First-principles data

When an O atom (bonded to 1 In and 3 Zn; 2.69 Å from the defect) at an O vacancy holding one H (charge +1; as H on metal; the missing O was bonded to 1 In, 1 Ga and 1 Zn; nearest metals Ga at 1.6 Å, Zn at 2.1 Å, In at 2.5 Å, Zn at 3.0 Å and In at 3.6 Å) in low-density a-InGaZnO4 (ρ = 5.24 g/cm³) is calculated with LAK on r²SCAN geometries (remark: such values missed their lab check; a learned potential made the glass), the ¹⁷O C_Q is 2.56 MHz.